GaInNa2Se4 (space group Amm2, #38)
functional: r2SCAN meta-GGA
energy of formation: -0.96 eV per atom

Hg3Pt3Sc2Zr (space group Amm2, #38)
functional: HSE06 hybrid DFT
energy of formation: -0.80 eV per atom